{"compound": "NaAgMnTe2", "space_group": "P3m1", "method": "r2SCAN+rVV10", "remark": "not the ground state", "largest atomic spin magnetic moment [μB]": 4.540}
{"compound": "CmO", "space_group": "Fm-3m", "method": "WC", "remark": "not the ground state", "net magnetic moment μ [μB/atom]": 3.24}